CsNb₄O₆ (P4/mmm, No. 123); r²SCAN; ΔEf: -2.41 eV atom⁻¹
Tb5Te6 (C2/m), (101) surface; r2SCAN+rVV10; E_surf: 0.57 J/m^2